Computed values

[PBE+D3(BJ)] MgI2, sheet, -1.6% uniaxial strain in its plane, at right angles to a shortest lattice vector: VBM depth below vacuum = 6.25 eV
[GGA-PBEsol] PtTe₂ (platinum ditelluride), sheet: VBM depth below vacuum = 4.80 eV
[GGA-PBEsol] TiSnS4, sheet, on the lattice of TiSnSe4: VBM depth below vacuum = 6.49 eV
[vdW-DF-cx] Mo₃Se₅Te, sheet (remark: doubtful): VBM depth below vacuum = 5.25 eV